First-principles data

Q: What does PBE+D3 give for hexagonal AlBNAs in P-6m2, No. 187 (+1% isotropic strain within the (0001) plane)?
A: The direction-averaged hole mass m_h (harmonic mean) is 1.072 m0, the ΔE vs. the undeformed cell is 4.821 meV per atom and the mean in-plane stress σ_∥ (positive = tensile) is 4.813 GPa.

Q: What does PBE give for rhombohedral indium gallium oxide InGaO3 in R3c, No. 161?
A: The direction-averaged hole mass m_h (harmonic mean) is 1.570 m0.

Task: estimate the WC result for orthorhombic SiO2 (silicon(IV) oxide) in Ima2, No. 46 (+1.6% isotropic strain within the (001) plane) (remark: doubtful).
Answer: direction-averaged hole mass m_h (harmonic mean) 5.325 m0

Q: What does PBE+D3(BJ) give for Mo2Se3Te in P3m1 (+1% biaxial strain in the (0001) plane)?
A: The direction-averaged hole mass m_h (harmonic mean) is 1.032 m0, the ΔE vs. the undeformed cell is 2.459 meV per atom and the mean in-plane stress σ_∥ (positive = tensile) is 1.976 GPa.

Task: estimate the r2SCAN+rVV10 result for InBN2 in Pmm2 (remark: doubtful).
Answer: direction-averaged hole mass m_h (harmonic mean) 0.383 m0

Task: estimate the PBE result for zinc aluminate spinel in Fd-3m, No. 227 (-2.4% equibiaxial strain in (001), other strain components zero) (remark: doubtful: the differences between the cells may be largely numerical noise or rounding).
Answer: direction-averaged hole mass m_h (harmonic mean) 0.912 m0

Task: estimate the PBE+D3(BJ) result for B4N3P in Imm2 (remark: doubtful).
Answer: direction-averaged hole mass m_h (harmonic mean) 0.441 m0

Task: estimate the PBEsol result for rhombohedral In3Ga2P4As in R3m, No. 160 (at 2 GPa).
Answer: direction-averaged hole mass m_h (harmonic mean) 0.133 m0

Task: estimate the PBE result for Zn3S2Se in P3m1 (at 3 GPa).
Answer: direction-averaged hole mass m_h (harmonic mean) 0.336 m0

Q: What does LDA give for CuAlW2O8 in P2 (remark: doubtful)?
A: The direction-averaged hole mass m_h (harmonic mean) is 1.681 m0.

Q: What does LAK give for inverse spinel magnesium orthostannate in Imma, No. 74 (remark: doubtful)?
A: The direction-averaged hole mass m_h (harmonic mean) is 2.207 m0.

Q: What does PBEsol give for tetragonal InVO4 (indium orthovanadate) in I4_1/a, No. 88 (+1.5% uniaxial strain parallel to [110]) (remark: doubtful)?
A: The direction-averaged hole mass m_h (harmonic mean) is 1.958 m0.

Task: estimate the PBEsol result for tetragonal K2BaGeO4 in I-4, No. 82 (at 6 GPa).
Answer: direction-averaged hole mass m_h (harmonic mean) 2.076 m0

Task: estimate the PBEsol result for rhombohedral KLiO8I2 in R-3m, No. 166 (at 5 GPa) (remark: doubtful).
Answer: direction-averaged hole mass m_h (harmonic mean) 2.081 m0

Task: estimate the SCAN result for tetragonal strontium hafnium zirconium oxide Sr3Hf2ZrO9 in P4/mmm, No. 123 (remark: doubtful).
Answer: direction-averaged hole mass m_h (harmonic mean) 1.263 m0

Q: What does GLLB-SC give for trigonal gallium aluminum nitride GaAlN2 in P3m1, No. 156 (+1.6% isotropic strain within the (0001) plane)?
A: The direction-averaged hole mass m_h (harmonic mean) is 0.562 m0.

Q: What does r2SCAN give for monoclinic hafnium molybdenum oxide HfMoO5 in Pm, No. 6?
A: The direction-averaged hole mass m_h (harmonic mean) is 2.018 m0.

Task: estimate the WC result for SnGeO4 in P2/c (+1% biaxial strain in the (001) plane) (remark: doubtful).
Answer: direction-averaged hole mass m_h (harmonic mean) 3.711 m0

Q: What does revTPSS give for rhombohedral CdMgC2S6 in R-3, No. 148 (+1% isotropic strain within the (0001) plane)?
A: The direction-averaged hole mass m_h (harmonic mean) is 1.131 m0.

Q: What does rev-vdW-DF2 give for trigonal Pd3P2S8 (palladium thiophosphate) in P-3m1, No. 164 (-1.5% isotropic strain within the (0001) plane)?
A: The direction-averaged hole mass m_h (harmonic mean) is 1.105 m0.

Q: What does r2SCAN+rVV10 give for orthorhombic scandium lead zirconium oxide Sc2PbZrO6 in Pmn2_1, No. 31?
A: The direction-averaged hole mass m_h (harmonic mean) is 1.918 m0.

Task: estimate the WC result for monoclinic TiSiO4 (titanium orthosilicate) in C2, No. 5 (+2% equibiaxial strain in (010), other strain components zero) (remark: doubtful).
Answer: direction-averaged hole mass m_h (harmonic mean) 1.918 m0

Q: What does LDA give for rhombohedral lithium tantalum niobium oxide Li2TaNbO6 in R-3, No. 148?
A: The direction-averaged hole mass m_h (harmonic mean) is 1.652 m0.

Q: What does PBEsol give for Ti2SnSiO8 in Pmmm (at 4 GPa)?
A: The direction-averaged hole mass m_h (harmonic mean) is 1.815 m0.

Q: What does PBE give for trigonal Ga6AsN5 in P31m, No. 157 (+1.6% isotropic strain within the (0001) plane)?
A: The direction-averaged hole mass m_h (harmonic mean) is 0.281 m0, the ΔE vs. the undeformed cell is 6.339 meV per atom and the mean in-plane stress σ_∥ (positive = tensile) is 4.689 GPa.

Task: estimate the PBE result for Pb6OSe5 in C2/m.
Answer: direction-averaged hole mass m_h (harmonic mean) 0.139 m0

Q: What does r2SCAN give for rhombohedral Li5F3Cl2 in R-3m, No. 166 (at 3 GPa)?
A: The direction-averaged hole mass m_h (harmonic mean) is 0.840 m0.

Q: What does AM05 give for rhombohedral LiBS2 (lithium metathioborate) in R3m, No. 160?
A: The direction-averaged hole mass m_h (harmonic mean) is 0.798 m0.

Task: estimate the PBE result for monoclinic Cd3Sc2SiO8 in Cm, No. 8 (at the lattice parameters of Cd3Ga2SiO8).
Answer: direction-averaged hole mass m_h (harmonic mean) 2.184 m0

Q: What does LDA give for rhombohedral YAlO3 (yttrium monoaluminate) in R-3, No. 148?
A: The direction-averaged hole mass m_h (harmonic mean) is 1.597 m0, the polycrystalline shear modulus in the Voigt-Reuss-Hill approximation is 73.12 GPa, the Hill-averaged Young's modulus is 194.4 GPa, the elastic tensor component C11 is 318.8 GPa and the elastic tensor component C12 is 170.2 GPa.

Task: estimate the LDA result for Ba2YNbO6 in Fm-3m (+2% biaxial strain in the (111) plane, other dimensions held) (remark: doubtful: the result may have an error that comes from the set-up or the analysis).
Answer: direction-averaged hole mass m_h (harmonic mean) 1.476 m0

Task: estimate the PBEsol result for tetragonal barium zirconium tin oxide Ba2ZrSnO6 in P4/mmm, No. 123 (-1% uniaxial strain parallel to [001]) (remark: doubtful).
Answer: direction-averaged hole mass m_h (harmonic mean) 1.125 m0